Computed values

When an O atom (bonded to 1 In, 1 Ga and 2 Zn; 3.66 Å from the defect) at interstitial H (charge -1; as H on metal; nearest metals Ga at 1.6 Å, Ga at 2.1 Å, Zn at 2.9 Å, Ga at 3.2 Å and Ga at 3.2 Å) in amorphous indium gallium zinc oxide with an atomic ratio of In:Ga:Zn = 2:1:2 is calculated with r2SCAN meta-GGA (remark: not checked against measurements; a learned potential made the glass; usually not the lowest form at this charge; without the cell's charged background, about 0.2 eV higher per unit of positive charge; with the core hole its sign may differ), the O 1s XPS binding energy shift (initial-state approximation) referenced to the mean of all O sites in the defect-free film is 0.11 eV and the defect-induced initial-state shift in the O 1s binding energy of the same atom is -0.01 eV.

When F on O's site in amorphous InGaZnO4 (cooled at 3 K/ps) (at an O site originally bonded to Ga at 1.88 Å, Zn at 2.02 Å, Zn at 2.10 Å, In at 2.29 Å) is calculated with r2SCAN meta-GGA (remark: a learned potential made the glass; not checked against measurements; one site in one model), the reaction energy for filling the oxygen vacancy with ½F$_2$ (charge state 0 → +1, Fermi level at the CBM, negative if favorable) is -5.05 eV and the reaction energy for filling the oxygen vacancy with ½F$_2$ (charge state +2 → +1, Fermi level at the CBM, negative if favorable) is -4.35 eV.

When NF$_3$ adsorbed on the hydroxylated monoclinic HfO$_2$ ($\bar{1}$11) surface (2.3 terminal OH/nm² and 2.3 bridging OH/nm²) (coverage 0.76 per nm², intact) is calculated with RPBE-D3//r2SCAN+rVV10 (remark: not checked against measurements; at best metastable, as a reacted form is lower in r2SCAN+rVV10), the binding energy to the surface (negative if bound) is -0.17 eV.

We ran r2SCAN+rVV10 on the etch step (*Si)2(*SiCl)SiCl + CF2(g) → (*Si)(*SiCl)SiCl-CF2-*Si (CF2 inserting into the Si-Si back bond) on Si(100)-(2×1):Cl with one Cl per dimer atom (1.18 nm² cell) (remark: this method missed its lab check on barriers) and found that its E(TS) − E(adsorbed reactants) is 0.27 eV, its ΔE$_{TS}$ vs. isolated reactants is 0.16 eV, its backward barrier is 1.66 eV and its overall reaction barrier, taken as the greatest climb from any state to one after it is 0.27 eV.

We ran transition-state theory on ωB97M(2)//PBE0-D3(BJ) with Lindemann falloff on the gas-phase reaction Al(Me-amd)(CH3)2 → Al(CH3)3 + CH3NCNCH3 (Me-amd: N,N'-dimethylacetamidinate) (remark: the same calculation in ωB97M-V missed its lab check on main-group rates; the saddle lies below the separated products; a bond opens before this saddle, over an unknown barrier) and found that its log10 of the upper limit to the rate constant in s⁻¹ at 300 °C in 100 Pa of N$_2$ is -9.6.

We ran r2SCAN+rVV10 on substitutional Si on the S site in freestanding 2H-WS$_2$ monolayer (remark: such values missed their lab check) and found that its double acceptor level (2−/−) above E$_v$ is 2.50 eV, its double acceptor level (2−/−) below E$_c$ is -0.52 eV and its charge-state transition energy E(-1/-2) on the absolute vacuum scale is -3.46 eV.

When OH⁻-induced Ge–Ge cleavage of Ge(GeH$_3$)(OH)$_2$-GeH$_3$ in water (cluster model for Ge) (3 further explicit waters, etchant at 1 mol/L, associative path) is calculated with r2SCAN-D4/SMD//B3LYP-D4 (remark: this method missed its lab check; the change with temperature is unreliable; ωB97M-V's barriers for Ge and SiGe are far above those from measured etch rates), the log10 k (Eyring, per bond, k in s⁻¹, 80 °C, 1 M etchant) is 2.8.

We ran PBEsol + Boltzmann transport on YAu2 (space group I4/mmm) (remark: the same calculation in r2SCAN missed its lab check) and found that its a-axis phonon-limited resistivity at 373 K is 13.8 uOhm cm, its ρ$_c$(373 K), phonon-limited is 11.3 uOhm cm and its direction-averaged phonon-limited resistivity at 373 K is 12.9 uOhm cm.

We ran rev-vdW-DF2//r2SCAN+rVV10 on (cyclopentadienyl)tris(dimethylamido)hafnium adsorbed on a full inhibitor layer of hexafluoroacetylacetone (enol) (bound by Hhfac → C5HO2F6* + ½ H2; 2.5 per nm²) on Ru (0001), bare (1.57 nm² cell) (remark: not checked against measurements) and found that its ΔE$_{ads}$ for the molecularly adsorbed state (negative = stable) is -0.70 eV.

When a CuInP2S6-type monolayer of CuInP2Se6 (relaxed from a polar start, dipole pointing up) is calculated with DFT-LDA (remark: not checked against measurements), the energy of the valence band top measured from the vacuum level above is -5.522 eV and the conduction band edge E$_c$ relative to the vacuum level on the upper side is -4.549 eV.

When the reaction Cu(vtms)* → Cu* + vtms* on Al-terminated θ-CuAl2(001) (vtms: vinyltrimethylsilane, SiC5H12) is calculated with harmonic transition-state theory on r2SCAN+rVV10//rev-vdW-DF2 (remark: the same calculation in rev-vdW-DF2 missed its lab check on barriers; the surface itself rearranges; the saddle has no imaginary mode on a rigid slab), the log10 k$_b$ (s⁻¹ per site, unit coverages) at 300 °C is 5.8.

When TiCl4 adsorbed on a full inhibitor layer of bis(dimethylamino)dimethylsilane (bound by SiMe2(NMe2)2 + H* → SiC4H12N* + C2H7N; 2.1 per nm²) on OH-terminated amorphous SiO$_2$ (4.1 OH nm⁻²) (1.45 nm² cell) is calculated with optB88-vdW//r2SCAN+rVV10 (remark: not checked against measurements; one patch of a glass that a learned potential made; the slab has a lower form), the ΔE$_{ads}$ for the molecularly adsorbed state (negative = stable) is -0.64 eV.